Computed values

Q: What does rigid-ion Morse (force field) give for SnSiGeO6 [P1, triclinic] (under biaxial strain of -3% in the (001) plane)?
A: The atomic volume is 15 Å3/atom.

Task: estimate the PBEsol result for Zn2GeSiN4 [Pc, monoclinic] (under biaxial strain of -1.5% in the (010) plane).
Answer: longest Zn bond length in the first coordination shell 2.031 Å and out-of-plane strain ε⊥ for the (010) orientation 1.022 %

Task: estimate the PBEsol result for a sheet of cobalt bromide (CoBr2) (+1.5% in-plane biaxial strain).
Answer: E_vac − E_VBM 5.8 eV

Q: What does PET-MAD-S 1.6+D3(BJ) (machine-learned potential) give for a sheet of Mo2SeS3 (uniaxial ε = +0.8% along the shortest lattice translation)?
A: The energy difference ΔE with respect to the unstrained lattice is 0.662 meV atom⁻¹ and the uniaxial stress (tension positive) is 0.909 N/m.